Q: What does HSE06-D3(BJ)//r2SCAN+rVV10 give for the reaction O-Ga(NMe2)2* + H → O-Ga(NMe2)(NMeCH2)* + H2 (hydrogen abstraction by a radical; following O-H* + Ga(NMe2)3 → O-Ga(NMe2)2* + HNMe2; the grafted Ga is bonded to one O and one OH of the surface) on SiO2(101) surface (α-cristobalite) bearing 4.9 OH/nm² as single silanols (1.63 nm² cell) (remark: not checked against measurements)?
A: The adsorption energy before reaction (negative if bound) is 0.05 eV, the reaction energy (from the separated reactants to the separated products) is -0.53 eV, the reaction energy (from the separated reactants to the separated products, at the best site found) is -0.64 eV and the reaction energy (from the separated reactants to the adsorbed products, before desorption) is -0.46 eV.

Q: What does harmonic transition-state theory on RPBE//rev-vdW-DF2 give for the elementary step CH3C(C)CH2* → CH2C(C)CH2* + H* on D0₂₃-type ZrAl3(110) with Al termination?
A: The log10 of the forward rate constant in s⁻¹ (200 °C) is 1.8, the log10 of the forward rate constant in s⁻¹ (300 °C) is 3.8, the log10 of the forward rate constant in s⁻¹ (400 °C) is 5.1 and the log10 of the backward rate constant in s⁻¹ (300 °C, per site at unit coverages) is 3.8.

Task: estimate the r2SCAN+rVV10//rev-vdW-DF2 result for conversion of the ring species cyclo[CCHCHCHCHCH]* to cyclo[CCCHCHCHCH]* with release of H* onto Rh(100) (remark: not checked against measurements).
Answer: reaction energy (each species adsorbed separately) -0.08 eV

Q: What does transition-state theory on RPBE with r2SCAN+rVV10's prefactor give for a single Cu adatom at an A-type step on Cu(111) with Sn in every other edge site (remark: the same calculation in r2SCAN+rVV10 missed its lab check on barriers; the adatom is metastable, as it's lower once it enters or rearranges the surface; the added element's arrangement is assumed)?
A: The rate per path of hopping along the step's foot (25 °C) is 3.9e+08 s⁻¹, the rate per path of hopping along the step's foot (100 °C) is 2.4e+09 s⁻¹, the rate per path of hopping along the step's foot (250 °C) is 1.9e+10 s⁻¹ and the rate per path of hopping along the step's foot (400 °C) is 5.9e+10 s⁻¹.

Task: estimate the DFT-r2SCAN result for C on Si's site next to interstitial H in zinc-blende SiGe (F-43m) (an ordered alloy, charge 0, C3v symmetry, local vibrational mode: the 3rd highest of 4, 2-fold degenerate).
Answer: share of the mode's kinetic energy (on the defect's C) 0.85, share of the mode's kinetic energy (on the defect's H) 0.06, share of the mode's kinetic energy (on a Ge 2.06 Å from the defect's C, the highest in share of 3 such) 0.03, share of the mode's kinetic energy (on a Ge 2.06 Å from the defect's C, the 2nd highest in share of 3 such) 0.03 and share of the mode's kinetic energy (on a Ge 2.06 Å from the defect's C, the 3rd highest in share of 3 such) 0.03

Q: What does DFT-r2SCAN give for a complex of a P-on-In antisite and C at the P position in zincblende InP (in its lowest form at each charge)?
A: The relaxation volume (charge -1, Fermi level at the valence band top) is -27.1 Å³, the relaxation volume (charge -1, Fermi level at the conduction band bottom) is -40.8 Å³, the slope of the formation energy with tensile biaxial strain in the (001) plane (charge -1, Fermi level at the valence band top) is 105 meV/%, the slope of the formation energy with tensile strain under uniaxial stress along [110] (charge -1, Fermi level at the valence band top, minimum over orientations) is 51 meV/% and the slope of the formation energy with tensile strain under uniaxial stress along [110] (charge -1, Fermi level at the valence band top, maximum over orientations) is 54 meV/%.

Task: estimate the optB88-vdW//rev-vdW-DF2 result for the reaction CH2NH* → CH2N* + H* on Al-terminated NiAl(100) (remark: not checked against measurements).
Answer: reaction energy (each species adsorbed separately) 0.28 eV

Task: estimate the DD-PBE0 result for an O vacancy in amorphous In-Mg oxide (In:Mg = 5:1) (mean over sites) (remark: a learned potential made the glass; not checked against measurements).
Answer: lowest single-hop barrier (charge +2, the vacancy moves) 0.61 eV

Q: What does DFT-r2SCAN give for amorphous W64B20N16 with one W atom replaced by Au (mean over sites) (remark: not checked against measurements; a learned potential made the glass)?
A: The substitution energy (against bulk Au and bulk W) is 1.78 eV.

Task: estimate the RPBE//r2SCAN+rVV10 result for the etch step (*Si)(*SiH)2Si• + IF5(g) → (*Si)(*SiH)2SiF + IF4(g) (the dangling bond taking F from IF5) on H-covered Si(110) with one adatom bound to each topmost Si (1.25 nm² cell) (remark: r2SCAN+rVV10 missed its lab check on barriers; semilocal DFT tends to lower or remove radicals' barriers).
Answer: activation barrier (from the adsorbed state) -0.02 eV and transition-state energy (relative to the separated reactants) 0.03 eV

Q: What does RPBE on rescaled rev-vdW-DF2 geometries give for Pd_Si in CoSi2(111) (Si-terminated, top-plane site) (remark: the same calculation in rev-vdW-DF2 missed its lab check on pure metals; the thin clean slab is slightly more stable with its upper planes slid)?
A: The substitution energy (Pd taken from solid Pd, Si returned to solid Si) is 0.81 eV and the segregation energy (from the like site 6.1 Å deep, negative if this site is favored) is 0.04 eV.

Task: estimate the PBE0-D3(BJ) on r2SCAN+rVV10 geometries result for the reaction Ta-O + HBr → Ta-Br + H-O of one molecule with one Ta-O bond in non-crystalline Ta2O5 (at one 2.01 Å bond picked for a low transition state, with the attacked Ta bonded to 5 O, and the leaving O to 3 Ta at angles of 100° and 141° to the bond) (remark: a learned potential made the glass).
Answer: computed gap of the cell at Γ (before the molecule comes) 5.52 eV and computed gap of the cell at Γ (with the molecule beside it, before it reacts) 4.92 eV

Q: What does optB88-vdW//rev-vdW-DF2 give for Cu(P(CH3)3)Cp adsorbed on Al-terminated θ-CuAl2(001) precovered with 21.9 Cu per nm² (1.83 nm² cell) (remark: the same calculation in rev-vdW-DF2 missed its lab check on clean surfaces; the layer has a lower arrangement that the search missed; the layer is metastable)?
A: The formation energy (against Cu(P(CH3)3)Cp(g)) is -2.75 eV and the change in adsorption energy from the clean surface (positive if weaker) is -0.82 eV.

Task: estimate the r2SCAN+rVV10 result for Pca2_1 HfO2:(La,Si) with 12.5% La and 6.25% Si on the cation sublattice and 3.12% charge-compensating V_O on the O sublattice (stress-free, one quasi-random Hf26La4Si2O62 cell).
Answer: effective coordination number of La 6.8, mean bond length of La 2.413 Å, effective coordination number of Hf 6.3, mean bond length of Hf 2.118 Å, effective coordination number of Si 4.4 and mean bond length of Si 1.704 Å

Q: What does DD-PBE0 on HSE06 geometries give for Ca on Al's site next to a vacancy of N in wurtzite AlN (P63mc) (charge +1, spin 1/2, about Cs symmetry, nucleus: Ca with 4 N at 2.19 to 2.87 Å, part of the defect, 3.11 Å from the atom with the most spin) (remark: the isotropic part lacks core polarization)?
A: The isotropic ⁴³Ca hyperfine coupling a is -53.4 MHz and the axial ⁴³Ca hyperfine coupling b (A∥ = a + 2b) is -6.86 MHz.

Task: estimate the DFT-r2SCAN result for an O atom (bonded to 1 In and 3 Zn; to 1 In and 4 Zn without the defect; 2.57 Å from the defect) at an O vacancy (charge +2; the missing O was bonded to 1 In and 4 Zn; nearest metals Zn at 2.0 Å, Zn at 2.1 Å, Zn at 2.3 Å, In at 2.4 Å and Zn at 3.0 Å) in amorphous ternary oxide containing indium and zinc in a mole ratio of 1 to 3 (remark: such values missed their lab check; a learned potential made the glass; includes a lasting rearrangement of the glass).
Answer: quadrupole coupling C_Q of ¹⁷O -2.76 MHz and field-gradient asymmetry η 0.74

Task: estimate the r2SCAN+rVV10 result for a substrate-free film of 6 cation layers cut parallel to (001) from crystalline TiO2 of the α-PbO2 structure type (Pbcn) (indexed on a 4.5 × 5.5 × 4.9 Å cell, 2×1 cell, with 5 H2O taken up on each face per 50 Å² cell) (remark: not checked against measurements).
Answer: mean bond length of O bound to 2 cations (at the surface) 1.85 Å, mean Bader charge of O bound to 2 cations (at the surface) -1.11 e, mean bond length of O bound to 3 cations (at the surface) 1.98 Å, mean Bader charge of O bound to 3 cations (at the surface) -1.19 e, mean bond length of OH bound to 1 cation (at the surface) 1.96 Å and mean Bader charge of OH bound to 1 cation (at the surface) -0.62 e

Task: estimate the HISS result for an S-substituted N dangling bond (two Si neighbours) near the Si2N2O/Si(001) interface (0.4 Å into the amorphous Si2N2O from interface 1) (remark: one site in one model; the defect moves or rebonds away from this site; the same calculation in HSE06 missed its lab check).
Answer: transition level above valence band of Si (+2/0) 0.02 eV

Task: estimate the DFT-r2SCAN result for interstitial H paired with F sitting off-centre in the Ru vacancy in Ru (P63/mmc) (pair at 2.23 Å in a cell of 96 lattice sites, no bridging host atoms, 3 Ru in the first shell of F, 5 in that of H) (remark: not checked against measurements; may include binding to the vacancy beside F; the interaction reaches far, so further shells and periodic images may matter).
Answer: binding energy (positive if they attract) 0.480 eV

Q: What does DFT-r2SCAN give for Ti at the Σ9 (114)[1-10] symmetric tilt grain boundary in bcc W (substituting for W 2.1 Å from the boundary plane, one solute atom per 0.85 nm²) (remark: this method missed its lab check)?
A: The segregation energy from a substitutional site in bulk W (negative if bound) is 0.27 eV.

Q: What does optB88-vdW//rev-vdW-DF2 give for the reaction Ni(CH2CHCH2)(Cp)* → Ni(cyclo[CCHCHCHCH])(CH2CHCH2)* + H* on Si-terminated NiSi2(111) precovered with 2.6 N(CH3)2 per nm² (1.15 nm² cell) (remark: the same calculation in rev-vdW-DF2 missed its lab check on clean surfaces' barriers)?
A: The activation barrier from the adsorbed reactant is 1.23 eV, the energy of the transition state relative to the gas-phase reactant is -0.26 eV and the energy of the transition state less that on the clean surface, both relative to the gas is 0.56 eV.

Task: estimate the ωB97M-V/SMD//B3LYP-D4 result for Si–O bond cleavage in the zirconium silicate cluster model SiF3–OZr(OH)3 by F⁻ in aqueous solution (3 further explicit waters, etchant at 1 mol/L, associative path) (remark: this method missed its lab check; includes the metal's uptake of water; the metal may hold too few waters; forms with a further bridge, which can be much lower, were left out).
Answer: electronic energy of the third intermediate relative to the separated reactants (adduct) -152.0 kJ/mol, electronic energy of the fourth transition state relative to the separated reactants (Si-O breaks) -109.4 kJ/mol and electronic energy of the product complex relative to the separated reactants -122.3 kJ/mol

Q: What does DFT-HSE06 give for Mg at the Al position in α-Al2O3 (R-3c) (net spin 1 μB at charge 0 and 0 μB at charge -1) (remark: such values missed their lab check)?
A: The effective phonon energy (charge 0, along the 0/-1 configuration coordinate) is 54 meV, the relaxation energy (charge -1, from the geometry of charge 0) is 1.51 eV, the Huang Rhys factor (charge -1, from the geometry of charge 0) is 21, the effective phonon energy (charge -1, along the 0/-1 configuration coordinate) is 64 meV and the emission width at 0 K (electron capture at charge 0) is 0.81 eV.

Q: What does TASK give for oxygen vacancy near the HfO2/GaAs(110) interface (0.0 Å into the GaAs from interface 1, the upper (110) face of GaAs against HfO2, at a site bonded to 1 Ga + 1 Hf) (remark: one site in one model; the same calculation in HSE06 missed its lab check)?
A: The transition level above valence band of GaAs (0/-2) is 1.23 eV.